DFT results

The reaction O-SiCl3* + H2O → O-SiCl2(OH)* + HCl (co-reactant's ligand exchange; following O-H* + SiCl4 → O-SiCl3* + HCl; the grafted Si is bonded to one O of the surface) on amorphous SiO2 with 4.1 OH/nm² (1.45 nm² slab cell) was studied in r²SCAN+rVV10 (remark: one patch of a glass that a learned potential made), where its transition-state interatomic distance of the Si–O bond made in the reaction equals 1.68 Å, its transition-state interatomic distance of the H–O bond made in the reaction equals 1.06 Å, its transition-state interatomic distance of the H–Cl bond made in the reaction equals 1.78 Å, its R(O-H) in the transition-state geometry, shorter of the two bonds broken equals 1.06 Å, its TS bond length of the longer of the two O–H bonds that are cleaved equals 1.42 Å and its d(Si–Cl) at the TS (bond cleaved) equals 2.41 Å.
The etch step (*Si)2(*SiF)SiF + MeOH(g) → (*Si)2(*SiF)Si(OCH3) + HF(g) (MeOH replacing F) on F/Si(100)-(2×1) with F-Si-Si-F dimers (periodic slab with a lateral area of 1.18 nm²) was studied in r²SCAN+rVV10, where its Si-O distance at the transition state (a bond that the reaction forms) equals 1.80 Å, its F-H distance at the transition state (a bond that the reaction forms) equals 1.41 Å, its scissile O–H bond length in the transition structure equals 1.05 Å, its scissile Si–F bond length in the transition structure equals 2.13 Å and its lower limit of the transition-state imaginary vibrational frequency equals 288 cm^-1.